Simulation summary

Task: estimate the HSE06-D3(BJ)//r2SCAN+rVV10 result for the etch step (*O)Si(CH3)3 + HCl(g) → (*O)SiCl(CH3)2 + CH4(g) (HCl replacing CH3) on α-cristobalite SiO₂(101) with mixed OSiMe3/OH termination (2.4 and 2.4 nm⁻², respectively) (1.63 nm^2 surface supercell) (remark: not checked against measurements).
Answer: adsorption energy of the reactant in the initial state, negative when bound -0.48 eV, reaction energy from the separated reactants to the separated products -1.23 eV, energy of reaction from the isolated reactants to the adsorbed products, without desorption -1.39 eV and reaction energy of the product desorption step 0.16 eV

Task: estimate the rev-vdW-DF2//r2SCAN+rVV10 result for the etch step (*Ge)2SiCl2 + Cl2(g) → (*Ge)SiCl3 + *GeCl (Cl2 breaking the Si-Ge back bond; once the site has reacted with 1 Cl2; Ge in place of two of the site's Si neighbours) on silicon (100)-(2×1) with a single chlorine on each dimer atom (1.18 nm^2 surface supercell) (remark: not checked against measurements; includes the strain of a crowded layer).
Answer: adsorption energy of the reactant in the initial state, negative when bound -0.15 eV and reaction energy referenced to the separated reactants -2.36 eV